With DFT-HSE06, we obtain for NaMnSi2O6 clinopyroxene (AFM, alternating (001) planes) a theoretical smallest direct gap of 3.160 eV and a largest spin moment on one atom of 3.297 μB.
Calculations on BeAg2SnSe4 [I-42m] with DFT-HSE06 yield a theoretical smallest direct gap of 0.733 eV.
With DFT-HSE06, we obtain for Al2SSe2 [I41md] a theoretical smallest direct gap of 3.606 eV and a hole mass (harmonic mean over directions) of 0.523 m_e.
With BLYP, we obtain for Cs2InH5 [P4/mmm] (+2% uniaxial strain along [110], other dimensions held) a theoretical smallest direct gap of 2.114 eV.